PBE+D3(BJ) predicts that TiMoS4 in Pm has a N(E) within ~0.2 eV of E$_F$ of 0.576 states/eV per atom. RPBE gives Heusler Co$_2$GeNi in Fm-3m, No. 225 a N(E) within ~0.2 eV of E$_F$ of 1.137 states/eV per atom, an average electron speed at the Fermi level of 2.466 10⁵ m/s, a spin polarization ratio near the Fermi energy of -56.95 % and a maximum spin magnetic moment on a single atom of 1.168 μB. PBEsol predicts that GeSe$_4$Te in Cmmm, No. 65 has a N(E) within ~0.2 eV of E$_F$ of 0.625 states/eV per atom. PBEsol predicts that Ni$_2$AgInBi intermetallic in P3m1, No. 156 has a N(E) within ~0.2 eV of E$_F$ of 0.358 states/eV per atom. r2SCAN predicts that nickel cadmium germanide (NiCdGe$_8$) in C222, No. 21 has a N(E) within ~0.2 eV of E$_F$ of 0.370 states/eV per atom. PBEsol predicts that a sheet of NaGaTe2 (remark: doubtful) has a N(E) within ~0.2 eV of E$_F$ of 0.302 states/eV per atom. PW91 predicts that MnNiAl$_2$ intermetallic in P4/mmm, No. 123 has a N(E) within ~0.2 eV of E$_F$ of 0.453 states/eV per atom, an average electron speed at the Fermi level of 4.392 10⁵ m/s, a spin polarization ratio near the Fermi energy of -22.31 % and a maximum spin magnetic moment on a single atom of 2.185 μB. AM05 gives ZrIr$_4$Ga intermetallic in F-43m, No. 216 a N(E) within ~0.2 eV of E$_F$ of 1.007 states/eV per atom. PBE gives SrPbSn2Se6 in P4/mmm (on the lattice of BaPbSn2Se6) a N(E) within ~0.2 eV of E$_F$ of 0.436 states/eV per atom. LDA predicts that CGeSi$_6$ in Pm, No. 6 (+1% biaxial strain in the (010) plane) (remark: doubtful) has a N(E) within ~0.2 eV of E$_F$ of 0.099 states/eV per atom. r2SCAN predicts that a sheet of Pt2SeTe has a N(E) within ~0.2 eV of E$_F$ of 0.539 states/eV per atom. r²SCAN+D4 gives AsIn$_2$N in P3m1, No. 156 a N(E) within ~0.2 eV of E$_F$ of 0.159 states/eV per atom and an average electron speed at the Fermi level of 3.883 10⁵ m/s. r2SCAN gives FePdB2 in Pmc21 (on the lattice of FeCoB2) (remark: doubtful) a N(E) within ~0.2 eV of E$_F$ of 0.124 states/eV per atom. PBE+SOC gives gold(I) chloride in Fm-3m, No. 225 a N(E) within ~0.2 eV of E$_F$ of 0.345 states/eV per atom and an average electron speed at the Fermi level of 3.749 10⁵ m/s. rSCAN predicts that HfRu2NiSi4 in Pm has a N(E) within ~0.2 eV of E$_F$ of 0.301 states/eV per atom. PBEsol gives FePt$_5$ intermetallic in P-3m1, No. 164 a N(E) within ~0.2 eV of E$_F$ of 1.260 states/eV per atom, a spin polarization ratio near the Fermi energy of -1.07 % and a maximum spin magnetic moment on a single atom of 2.924 μB. PBE predicts that Ag$_2$AuIn intermetallic in Fm-3m, No. 225 has a N(E) within ~0.2 eV of E$_F$ of 0.285 states/eV per atom and an average electron speed at the Fermi level of 12.73 10⁵ m/s. rev-vdW-DF2 predicts that α-tungsten disilicide (-1% uniaxial strain along [100]) has a N(E) within ~0.2 eV of E$_F$ of 0.098 states/eV per atom, a strain-induced change in total energy of 1.648 meV/atom and a uniaxial stress (+ tensile, − compressive) of -3.905 GPa. PBEsol predicts that Ag4CuNiSn2 in Pm (-3.6% biaxial strain in the (010) plane, other dimensions held) has a N(E) within ~0.2 eV of E$_F$ of 0.349 states/eV per atom, a strain-induced change in total energy of 38.18 meV/atom and an avg. in-plane stress (+ = tension) of -11.32 GPa. PBE gives hafnium zirconium titanium silicide (HfZrTi$_2$Si$_4$) in Pm, No. 6 (+3% biaxial strain in the (010) plane) a N(E) within ~0.2 eV of E$_F$ of 0.342 states/eV per atom. PBEsol gives NbRu2Al in P4/mmm (+2.4% uniaxial strain along [100]) a N(E) within ~0.2 eV of E$_F$ of 0.322 states/eV per atom. PBE predicts that lead cadmium selenide (PbCdSe$_2$) in P-6m2, No. 187 (on the lattice of PbZnSe2) has a N(E) within ~0.2 eV of E$_F$ of 0.388 states/eV per atom. PBE predicts that FeCo$_3$ intermetallic in Pm-3m, No. 221 has a N(E) within ~0.2 eV of E$_F$ of 1.046 states/eV per atom, a spin polarization ratio near the Fermi energy of -55.73 % and a maximum spin magnetic moment on a single atom of 2.554 μB. PBE predicts that scandium silver titanium nitride (Sc$_2$AgTiN$_4$) in P-6m2, No. 187 (-0.5% biaxial strain in the (0001) plane) has a N(E) within ~0.2 eV of E$_F$ of 0.176 states/eV per atom, a strain-induced change in total energy of 0.646 meV/atom and an avg. in-plane stress (+ = tension) of -1.559 GPa. PBE predicts that NbW$_2$Mo intermetallic in Cmm2, No. 35 (-3% biaxial strain in the (010) plane) has a N(E) within ~0.2 eV of E$_F$ of 0.436 states/eV per atom and an average electron speed at the Fermi level of 7.527 10⁵ m/s. PBEsol predicts that FePt in Pm-3m (remark: not the ground state) has a N(E) within ~0.2 eV of E$_F$ of 1.383 states/eV per atom, a spin polarization ratio near the Fermi energy of -81.71 % and a maximum spin magnetic moment on a single atom of 2.930 μB. As measured, FePt (chemically ordered) has an ordered moment of 2.8 μB (for Fe, neutron diffraction). LDA predicts that PSbZn$_3$ in Pmm2, No. 25 (+2.4% biaxial strain in the (001) plane) has a N(E) within ~0.2 eV of E$_F$ of 0.164 states/eV per atom and an avg. in-plane stress (+ = tension) of 2.176 GPa. r2SCAN gives molybdenum rhenium sulfide (MoReS$_4$) in P-6m2, No. 187 a N(E) within ~0.2 eV of E$_F$ of 0.413 states/eV per atom, a spin polarization ratio near the Fermi energy of 75.13 % and a maximum spin magnetic moment on a single atom of 0.784 μB. PBE predicts that PtCu2Al in C2/m (+1% uniaxial strain along [100]) has a N(E) within ~0.2 eV of E$_F$ of 0.303 states/eV per atom, an average electron speed at the Fermi level of 8.311 10⁵ m/s, a strain-induced change in total energy of 0.392 meV/atom and a uniaxial stress (+ tensile, − compressive) of 1.060 GPa. r²SCAN+rVV10 gives Sr2GeCrO6 in P-3m1 a N(E) within ~0.2 eV of E$_F$ of 0.426 states/eV per atom, a spin polarization ratio near the Fermi energy of 100 % and a maximum spin magnetic moment on a single atom of 1.708 μB. r2SCAN gives MoAg intermetallic in Cmmm, No. 65 (+2.25% shear strain between [010] and [100]) a N(E) within ~0.2 eV of E$_F$ of 0.648 states/eV per atom, an average electron speed at the Fermi level of 5.773 10⁵ m/s, a strain-induced change in total energy of 3.239 meV/atom and a shearing stress of 2.864 GPa. LDA predicts that SiSn in R3m, No. 160 (remark: doubtful) has a N(E) within ~0.2 eV of E$_F$ of 0.098 states/eV per atom.